Simulation summary

We ran r²SCAN on the (130) facet of tetragonal MgIn (I4_1/a) and found that its WF is 3.95 eV. When the (10-17) facet of rhombohedral Li3In3Bi2 (R-3m) is calculated with r²SCAN, the WF is 3.73 eV. We ran r²SCAN on the (112) facet of tetragonal FePd6Au (P4/mmm) and found that its WF is 5.04 eV. We ran r²SCAN on the (10-11) facet of rhombohedral Ni3Ge2 (R-3m) (no spin) and found that its WF is 4.72 eV. When the (001) facet of tetragonal Ni3CuAl4 (P4/mmm) (no spin) is calculated with r²SCAN, the WF is 4.60 eV. We ran r²SCAN on the (210) facet of cubic RbAgF3 (Pm-3m) and found that its WF is 5.34 eV. We ran r²SCAN on the (010) facet of orthorhombic Hf3PtC2 (Cmcm) and found that its WF is 4.31 eV. We ran r²SCAN+rVV10 on the (110) facet of cubic TiMnOsAl (F-43m) and found that its WF is 4.62 eV. We ran r²SCAN on the (012) facet of orthorhombic MnCoB (Pnma) and found that its WF is 4.46 eV. When the (110) facet of orthorhombic Mn3B4 (Immm) is calculated with r²SCAN, the WF is 4.75 eV. We ran r²SCAN on the (01-12) facet of trigonal Ni2Cu3 (P-3m1) and found that its WF is 4.78 eV. We ran r²SCAN+rVV10 on the (001) surface of SrPd2Bi (Pmmn) and found that its WF is 2.54 eV. We ran r²SCAN on the (113) facet of tetragonal Nb2V4InSn (P4/mmm) and found that its WF is 4.29 eV. We ran r²SCAN on the (01-12) facet of rhombohedral Sr4Tc5O15 (R-3m) and found that its WF is 3.80 eV. We ran r²SCAN on the (103) facet of orthorhombic Sn4Ge (Imma) and found that its WF is 4.43 eV. When the (001) facet of tetragonal HfN2 (hafnium dinitride) (I4/mcm) is calculated with r²SCAN, the WF is 4.81 eV.